Computed values

Compound	Symmetry	System	Theory	Remark	Result
electron-impact fragmentation of CClBrI gas into the cation CClI⁺ and the atomic anion Br⁻	-	-	B2GP-PLYP-D3(BJ)//ωB97X-D3(BJ)	not checked against measurements	thermochemical threshold energy at 0 K 7.62 eV
bare (100)-oriented Si0.5Ge0.5 surface reconstructed into a p(2×2) pattern of tilted dimers	-	SiH2Cl2 adsorbed, 1.22 nm² surface unit cell, gas-phase pressure of 10 Pa	transition-state theory on r2SCAN+rVV10	not checked against measurements; a lower, reacted state exists; one random arrangement of the alloy	log10 of the equilibrium fractional coverage by the intact molecule, ignoring reactions (250 °C) -8.0
a-InGaZnO4 at a low density of 5.53 g/cm³	-	O atom (bonded to 1 In, 1 Ga and 1 Zn; to 1 In, 1 Ga and 2 Zn without the defect; 3.49 Å from the defect) at interstitial H (charge +1; as a hydroxyl; nearest metals Zn at 2.3 Å, Ga at 2.5 Å, In at 2.6 Å, Zn at 2.8 Å and In at 2.9 Å)	r2SCAN	not checked against measurements; a learned potential made the glass; without the cell's charged background, about 0.2 eV higher per unit of positive charge; with the core hole its sign may differ	initial-state O 1s binding-energy shift (relative to its element's mean in the defect-free film) 0.01 eV; initial-state O 1s binding-energy shift (relative to the same atom without the defect) 0.01 eV
AlMo3(211) surface	No. 223	outer planes as cut: Al2Mo2/Mo2/Mo2/Al2Mo2 at depths of 0.0/0.5/1.5/2.0 Å	optB88-vdW//rev-vdW-DF2	not checked against measurements	surface energy (at mid-range chemical potentials) 3.04 J/m2
interstitial O in amorphous In-Ga oxide (In:Ga = 3:1)	-	charge -2, as an oxide ion, with O bonded to In at 2.07 Å, In at 2.08 Å, In at 2.16 Å, In at 2.20 Å	r2SCAN	a learned potential made the glass	highest harmonic wavenumber of the defect's atoms, with the host held 579 cm-1; Bader charge of that O -1.28 e
an isolated pair of neutral Al and I atoms	-	lowest electronic state found, positive if the I end is positive	scalar-relativistic r2SCAN	-	dipole moment (0.6 Å apart) 1.77 D; dipole moment (0.7 Å apart) 4.82 D; dipole moment (0.8 Å apart) 5.31 D; dipole moment (0.9 Å apart) 4.92 D; dipole moment (1 Å apart) 4.46 D; dipole moment (1.1 Å apart) 4.08 D
NH2- and NH-covered beta-phase Si3N4(0001) (6.0 and 6.0 per nm², respectively)	-	Hf atom (in ClH7HfN3Si; bonded to 3 N, and to 4 N of the surface) of the adsorbed product of the step Hf-N-H* + SiH2Cl2 → Hf-N-SiH2Cl* + HCl (earlier: HfCl4 binds at N-H and loses Cl as HCl, then NH3 replaces the grafted group's Cl with NH2, releasing HCl (three times)), θ = 0.67 nm⁻²	r2SCAN+rVV10	the product may have lower forms	shortest bond length Hf-N 2.07 Å; longest bond length Hf-N 2.29 Å; shortest bond length Hf-N (to the surface) 2.14 Å; longest bond length Hf-N (to the surface) 2.60 Å; height above the adsorbate-free surface's top heavy atom 0.6 Å
the aqueous conversion of [Zr(NCS)(OH)3(H2O)2] (distorted octahedral, singlet, ligand bound by 1 N) to [Zr(NCS)(OH)3(H2O)3] (capped octahedral, singlet, ligand bound by 1 N)	-	balanced by liquid water; ligand, in any protonation state: thiocyanate	ωB97M-V/SMD//B3LYP-D4 with no outer waters	not checked against measurements	standard Gibbs energy change at 25 °C 29.7 kJ/mol
cleavage of the SnH–vinyl bond upon electron attachment to the isolated molecule to give the SnH⁻ anion and C2H3	-	-	CCSD(T)//ωB97X-D3(BJ)	not checked against measurements	thermochemical threshold energy at 0 K 1.56 eV
BaGe3Ir	No. 107	r2SCAN-relaxed structure	HSE06 + Boltzmann transport with a constant mean free path	the same calculation in r2SCAN missed its lab check; the mean Hall coefficient's sign depends on the scattering that is assumed	apparent carrier density from the size of the mean Hall coefficient at 295 K 19.0 ×10²² cm⁻³; Hall mobility at 295 K per nm of mean free path 0.154 cm²/(V s)
ruthenium thermal ALD on the Ru(0001) surface by alternating RuOF4 and (CH3)3CNH2 pulses	-	doses: 10 Pa for 2 s then 100 Pa for 10 s, with 5 s purges	a mean-field microkinetic model on rev-vdW-DF2 (worse than guessing on published processes)	this model missed its lab check; no growth of Ru, with solid RuO2 favoured; that may be false, as this functional puts deposition too far uphill	net Ru growth per cycle (200 °C) 0.00 atoms/nm²; net Ru growth per cycle (300 °C) 0.00 atoms/nm²
reaction Rh(Me-amd)(CO)2* + O* → Rh(CO)2* + CH3NC(CH3)(O)NCH3* on Rh(111)	-	Me-amd: N,N'-dimethylacetamidinate	optB88-vdW//rev-vdW-DF2	this method puts whole depositions too far uphill	reaction energy (each species adsorbed separately) 0.97 eV
oxygen interstitial near the heterointerface of an amorphous HfO2 film on amorphous In3GaZn2O8	-	0.9 Å into the amorphous HfO2 from interface 1, bonded to 2 Hf + 1 O at charge +1, bonded to 1 Hf + 1 In + 1 Zn at charge -2	HISS	one site in one model; the same calculation in HSE06 missed its lab check	effective correlation energy U (charge 0) 1.00 eV; effective correlation energy U (charge -1) -0.91 eV
Heusler InLuPd2	No. 225	r2SCAN-relaxed structure	HSE06	-	product ρλ of resistivity and mean free path (constant mean free path) 10.0 ×10⁻¹⁶ Ω m²
H interstitial in amorphous In-Ga-Zn-O (In:Ga:Zn = 5:1:3)	-	168-atom model no. 5	HSE06 + transition-state theory with r2SCAN prefactors	a learned potential made the glass; the activation energy is too high, to judge by measurements	activation energy of the defect's diffusivity (charge +1, 100 to 400 °C) 1.68 eV; log10 of the diffusivity's Arrhenius prefactor in cm²/s (charge +1, 100 to 400 °C) 0.2
CuAu-ordered Ga0.5Al0.5As	No. 115	oxygen interstitial defect, ordered alloy, elemental reference states for all atomic chemical potentials	rev-vdW-DF2 with HSE06 band edges	a lower state may be missing; not checked against measurements	formation energy with Fermi level in mid gap -1.54 eV; most stable charge with Fermi level in mid gap 0.00 e